scalar-relativistic r²SCAN run on free pair of neutral sodium and cobalt atoms, stationary Co atom bombarded by Na at the stated lab energy, classical treatment, repulsive wall only, lowest state found (remark: not checked against measurements) finished: S_n at 139 eV = 150 eV Å², S_n at 417 eV = 256 eV Å², S_n at 1390 eV = 401 eV Å², S_n at 4170 eV = 557 eV Å²
HSE06 run on ferroelectric LN, Ru(Nb), μ_i = μ_i(pure element) for every species (remark: a hybrid suits this metal reservoir poorly; not checked against measurements) finished: defect formation enthalpy with the Fermi energy at midgap = 7.03 eV, favored charge state for the Fermi level at the gap center = 0.00 e, energy of formation for net charge +3 with the electron chemical potential at the VBM = 3.58 eV, energy of formation for net charge +2 with the electron chemical potential at the VBM = 4.39 eV, energy of formation for net charge +1 with the electron chemical potential at the VBM = 5.55 eV, energy of formation for net charge 0 with the electron chemical potential at the VBM = 7.03 eV
HSE06 on r²SCAN geometries run on a-InGaZnO (In:Ga:Zn = 2:2:1), In atom (with a share of the trapped electrons; neighbours O at 2.15, 2.19, 2.20 and 2.20 Å; nearest metal Ga at 2.57 Å; 2.91 Å from the defect) at interstitial H (charge -1; as a hydroxyl; nearest metals Ga at 2.3 Å, In at 2.7 Å, Ga at 2.9 Å, In at 2.9 Å and Ga at 2.9 Å) (remark: such values missed their lab check, which had only other elements; a learned potential made the glass; metals trap two of the electrons, and in HSE06 such forms are almost never as stable as charge +1) finished: ¹¹⁵In nuclear quadrupole coupling constant (C_Q) = 255 MHz, EFG asymmetry parameter η = 0.81
LAK ΔSCF on r²SCAN geometries run on a-In-Zn-O (cation ratio In:Zn = 1:3), Zn atom (with a share of the trapped electrons; neighbours O at 1.94, 2.03 and 2.13 Å; nearest metal Zn at 2.40 Å; 3.83 Å from the defect) at an O vacancy holding one H (charge -1; as H on metal; the missing O was bonded to 2 In and 2 Zn; nearest metals Zn at 1.8 Å, In at 2.0 Å, In at 2.3 Å, Zn at 2.4 Å and Zn at 3.3 Å) (remark: not checked against measurements; a learned potential made the glass; it may ionize in a larger cell; metals trap two of the electrons, and in HSE06 such forms are almost never as stable as charge +1; without the cell's charged background, about 0.2 eV higher per unit of positive charge) finished: Zn 2p BE shift vs. mean Zn BE of the defect-free film = -0.37 eV
RPBE//rev-vdW-DF2 run on the reaction HCOOH* → HCOO* + H* on Ru(0001) precovered with 1.9 (EtCp) per nm², 1.59 nm² cell (remark: not checked against measurements) finished: reaction energy with each species adsorbed separately = -0.98 eV
HSE06 run on one added water molecule (whole or as two hydroxyls) in amorphous In-Ga oxide (In:Ga = 1:2), at a site beside a void where it rests at charge 0 as two hydroxyls, with O bonded to In at 2.20 Å, In at 2.42 Å, In at 2.51 Å, and O bonded to Ga at 1.94 Å, Ga at 2.00 Å (remark: a learned potential made the glass; not checked against measurements, and a related check on crystals missed; one site in one model) finished: dissociation energy ΔE_diss (intact molecule → two hydroxyls) = -0.15 eV
transition-state theory on ωB97M-V//r²SCAN+rVV10 (no better than guessing on published processes) run on amorphous Si₃N₄ bearing 4.3 NH₂ and 4.3 NH nm⁻² compared with amorphous SiO₂ bearing 4.1 OH nm⁻², initial uptake of tricarbonyl(trimethylenemethane)ruthenium after the inhibitor trimethoxy(propyl)silane (100 Pa; a full layer wherever it stays), p_precursor = 10 Pa (remark: r2SCAN+rVV10 missed its lab check on sticking probabilities; first steps on ideal surfaces, not a film's selectivity; one patch of a glass that a learned potential made; the limits are for a further step that takes 1 s or no time; the reference surface relaxed to a lower form; the slab has a lower form; this approach missed its lab check on selectivity) finished: lower limit of log10(uptake rate on Si₃N₄ / uptake rate on SiO₂) at 150 °C = -6.0, lower limit of log10(uptake rate on Si₃N₄ / uptake rate on SiO₂) at 250 °C = -5.3, lower limit of log10(uptake rate on Si₃N₄ / uptake rate on SiO₂) at 350 °C = -5.0, upper bound on log10(r_Si₃N₄/r_SiO₂) at 150 °C = -4.7, upper bound on log10(r_Si₃N₄/r_SiO₂) at 250 °C = -2.6, upper bound on log10(r_Si₃N₄/r_SiO₂) at 350 °C = 0.0
r2SCAN run on aluminium nitride (AlN) [P6₃mc], ordered alloy with carbon at a site fraction x = 1/8 on the nitrogen sublattice, wurtzite structure, neutral Al8N7C cell of symmetry Cm, in shear on (10-10) along [-12-10], other stresses relaxed (remark: the cell distorts with no load, and only one orientation of that was followed; on a coarse k-mesh that may miss the band edges) finished: band gap at the r2SCAN peak stress (highest occupied to lowest unoccupied level, zero if the solute adds carriers) = 0.00 eV
PBEsol on HSE06 geometries run on indium gallium zinc oxide (InGaZnO₄) [P2/m], Pt(Ga), Ga and Zn ordered in rows, charge +2, spin 1/2, about C1 symmetry, nucleus: In with 6 O at 2.13 to 2.25 Å, 3.68 Å from the atom with the most spin (remark: the sign means little, as η is near 1) finished: quadrupolar coupling constant C_Q of ¹¹⁵In = 150 MHz
ωB97M-V//ωB97X-D3(BJ) run on gaseous PbI2, name: lead diiodide (remark: not checked against measurements) finished: vertical ionisation energy (VIE) = 8.90 eV, adiabatic ionization energy (AIE) including structural rearrangement of the cation = 8.62 eV, adiabatic electron affinity EA_ad = 2.02 eV
r²SCAN with semicore states run on a-InGaZnO (In:Ga:Zn = 10:1:1), In atom (bonded to 5 O at 2.05 to 2.37 Å), non-defective cell, melt-quench realization 3 (remark: such values missed their lab check, which had only other elements; a learned potential made the glass) finished: ¹¹⁵In nuclear quadrupole coupling constant (C_Q) = -142 MHz
RPBE//rev-vdW-DF2 run on SiFI₃ adsorbate on Si-terminated RhSi(011) with the MnP structure (lattice axes b < a < c) (remark: the same calculation in rev-vdW-DF2 missed its lab check; some starts fell apart, so it may be short-lived) finished: E_ads (negative if bound) = 0.32 eV, formation energy referenced to gas-phase HF, SiH₄, HI and H₂ = -2.50 eV
HISS run on near-interface V_O in a HfO₂/SiO₂/Si(001) heterostructure, 3.5 Å into the amorphous HfO2 from interface 2, the first interface of SiO2 with HfO2, at a site bonded to 3 Hf, Fermi level at the VBM of Si, against O2 molecules (remark: one site in one model; not checked against measurements) finished: defect formation energy E_f for q = 0 = 6.88 eV
r²SCAN+rVV10 run on RuCpEt(CO)2 adsorbed on bare Co(0001), undissociated, 0.68 molecules/nm² (remark: the program warned about an electronic state) finished: surface preparation energy (distortion to the adsorption geometry) = 0.25 eV, E_def(adsorbate) = 2.47 eV, interaction energy (E_int) of the distorted fragments, adsorbate and surface = -5.03 eV, nonlocal correlation contribution to the adsorption energy (dispersion) = -1.00 eV
transition-state theory on r²SCAN-D4//PBE0-D3(BJ) run on gas-phase reaction SiF3(StBu) → SiF3(SH) + Me2C=CH2 (remark: not checked against measurements) finished: log10 of the high-pressure-limit rate constant in s⁻¹ at 200 °C = -3.6, log10 of the high-pressure-limit rate constant in s⁻¹ at 300 °C = -0.5, log10 of the high-pressure-limit rate constant in s⁻¹ at 400 °C = 1.7
r²SCAN with HSE06 band edges run on cubic boron monoarsenide [F-43m], Co(B), under the most favourable growth conditions for the dopant, Δμ_Co = -1.16 eV and Δμ_B = -0.24 eV relative to the elemental phases (remark: not checked against measurements) finished: energy of formation for net charge +1 with the electron chemical potential at the VBM = 2.62 eV, energy of formation for net charge 0 with the electron chemical potential at the VBM = 2.91 eV, energy of formation for net charge -1 with the electron chemical potential at the VBM = 3.75 eV, energy of formation for net charge -2 with the electron chemical potential at the VBM = 5.91 eV, defect formation enthalpy with the Fermi energy at midgap = 2.84 eV
r2SCAN run on germanium-I, Fᵢ, at the experimental lattice parameters, charge state +1 finished: mean Bader charge on 2 Ge atoms at 1.9 Å from the defect centre = 0.41 e, mean Bader charge on 2 Ge atoms at 3.1 Å from the defect centre = 0.00 e, Bader charge of one Ge atom 3.2 Å from the defect center = -0.01 e, Bader charge of one Ge atom 3.3 Å from the defect center = -0.01 e, mean Bader charge on 2 Ge atoms at 3.4 Å from the defect centre = -0.02 e, mean Bader charge on 2 Ge atoms at 3.9 Å from the defect centre = 0.01 e
RPBE ΔSCF on r²SCAN+rVV10 geometries run on gaseous chlorotrimethylsilane (SiMe3Cl), Cl atom (bonded to Si), one molecule in free space finished: Cl 2p3/2 ionization potential (IP, relative to vacuum, aligned to one experimental line) = 205.26 eV, Cl 2p3/2 BE shift (reference: Cl attached to H in HCl vapor) = -2.13 eV
r²SCAN+rVV10 run on Ru(EtCp)2 adsorbed on Si0.5Ge0.5(100)-(2×1), with one H on each dimer atom, undissociated, 0.82 molecules/nm² (remark: one random arrangement of the alloy) finished: total Bader charge summed over the adsorbate atoms, net of nuclear charge = 0.00 e, adsorbate-induced shift of the vacuum level = -0.28 eV
optB88-vdW//r²SCAN+rVV10 run on clean W(110), inhibitor layer of acetic acid (bound by AcOH → C2H3O2* + ½ H2), 1.48 nm² periodic slab model (remark: r2SCAN+rVV10 missed its lab check on layers' densities and losses) finished: differential adsorption reaction energy per molecule, 0 → 0.7 molecules/nm² (negative = exothermic) = -2.20 eV, differential adsorption reaction energy per molecule, 0.7 → 1.3 molecules/nm² (negative = exothermic) = -2.25 eV, differential adsorption reaction energy per molecule, 1.3 → 2.7 molecules/nm² (negative = exothermic) = -2.28 eV, differential adsorption reaction energy per molecule, 2.7 → 3.4 molecules/nm² (negative = exothermic) = -2.36 eV, differential adsorption reaction energy per molecule, 3.4 → 4 molecules/nm² (negative = exothermic) = -2.44 eV, differential adsorption reaction energy per molecule, 4 → 4.7 molecules/nm² (negative = exothermic) = -2.35 eV
ωB97M-V//ωB97X-D3(BJ) run on the gas-phase dissociation ZrClBr3 → ZrClBr2 + Br (remark: not checked against measurements) finished: bond cleavage energy at 0 K = 4.07 eV
RPBE on rescaled rev-vdW-DF2 geometries run on Ge in place of one Rh atom in the top plane of the Rh(100) surface (remark: the same calculation in rev-vdW-DF2 missed its lab check on pure metals) finished: substitution energy of Ge for Rh relative to bulk Ge and bulk Rh = -1.57 eV, ΔE_seg (this site minus the equivalent site at 3.7 Å depth) = -0.98 eV
a collision-limit estimate on ωB97M-V//PBE0-D3(BJ) run on gas-phase reaction HfBr(NMe2)3 → Hf(NMe2)3 + Br (remark: not checked against measurements) finished: upper bound on log10(k∞/s⁻¹) at 200 °C = -35.6, upper bound on log10(k∞/s⁻¹) at 300 °C = -26.4, upper bound on log10(k∞/s⁻¹) at 400 °C = -19.9
r²SCAN+rVV10 with PBEsol's Born charges and ε∞ run on TiO₂ with a rutile-type crystal structure, (101) film at +3% biaxial strain, space group P1, the ideal rutile cell's axes, single domain at 0 K and fixed strain (remark: this method missed its lab check; undoped rutile TiO2 comes out much too soft) finished: effective out-of-plane k value over ±1 MV/cm = 198, out-of-plane induced polarization at 1 MV/cm (stiffer sense) = 17.12 μC/cm2, ESD (1 MV/cm, field normal to film, stiffer sense) = 8.94 J/cm³
rev-vdW-DF2 run on AlEt3 adsorbed on TiN(111), with a full layer of O in the places of the next N, and H on one O in three, undissociated, 1.08 molecules/nm² (remark: not checked against measurements; an idealized termination; counts from the monomer, though the vapour can be largely dimers) finished: adsorption energy E_ads (negative = exothermic) = -1.52 eV
harmonic transition-state theory on optB88-vdW//rev-vdW-DF2 run on the reaction MoH* + H* → Mo* + H2* on Si-terminated Mo3Si(110) (remark: the same calculation in rev-vdW-DF2 missed its lab check on barriers; the saddle is only one stage's, and another may be higher; DFT didn't follow the whole path) finished: log10 of the forward rate constant in s⁻¹ at 200 °C, per site at unit coverages = 5.1, log10 of the forward rate constant in s⁻¹ at 300 °C, per site at unit coverages = 6.6, log10 of the forward rate constant in s⁻¹ at 400 °C, per site at unit coverages = 7.7, log10 k_b (s⁻¹ per site, unit coverages) at 300 °C = 7.1
B2GP-PLYP-D3(BJ)//ωB97X-D3(BJ) run on the gas-phase dissociative electron attachment e⁻ + SnH2(NCMe) → SnH(NCMe) + H⁻, NCMe: acetonitrile (remark: not checked against measurements) finished: 0 K thermochemical threshold energy = 2.11 eV
r2SCAN run on B₂Co₃Hf [P6/mmm], r2SCAN lattice parameters and atomic positions (remark: the lattice has imaginary phonons at 295 K in one or more functionals) finished: average carrier speed at the Fermi level = 5.09 ×10⁵ m/s
B2GP-PLYP-D3(BJ)//ωB97X-D3(BJ) run on gaseous Ni(CO)2(SMe2), name: dicarbonyl(dimethyl sulfide)nickel (remark: not checked against measurements; the double hybrid and the other functionals disagree; an electronic state is unsure) finished: vertical ionisation energy (VIE) = 8.94 eV
HSE06 ΔSCF on r²SCAN geometries run on a-InGaZnO (In:Ga:Zn = 1:3:2), Ga atom (neighbours O at 1.86, 1.87, 1.91, 1.92 and 2.10 Å; nearest metal Ga at 2.80 Å; 2.49 Å from the defect) at interstitial H (charge +1; as a hydroxyl; nearest metals Ga at 2.5 Å, In at 2.6 Å, Zn at 2.7 Å, Ga at 2.9 Å and Ga at 3.3 Å) (remark: not checked against measurements; a learned potential made the glass; without the cell's charged background, about 0.2 eV higher per unit of positive charge) finished: Ga 2p BE shift vs. mean Ga BE of the defect-free film = -0.02 eV
LDA run on wurtzite GaN with Mg on 2.08% of the cation sites and O on 2.08% of the anion sites, 0 GPa, Ga₄₇MgN₄₇O quasirandom supercell, single configuration (remark: not checked against measurements) finished: thickness coupling coefficient kt² = 1.8 %
r²SCAN-D4/SMD//B3LYP-D4 run on aqueous cleavage of the Si-O bond of Si(C3H7)(OH)2-OSiH3 (a cluster model of a low-k film or a silane's monolayer) by water (helped by H3PO4), with 3 extra explicit water molecules and 1 M etchant, via an associative route (remark: this method missed its lab check) finished: ΔG‡(25 °C, largest rise from reactants or any earlier minimum) = 86.5 kJ mol⁻¹, base-10 logarithm of the per-bond Eyring rate in s⁻¹ at 25 °C and an etchant concentration of 1 mol L⁻¹ = -2.4